Calculated properties

monoclinic Cd3Zn3S2Te4 [Pm, no. 6]
functional: r2SCAN
hole mass (harmonic mean over directions): 0.246 m_e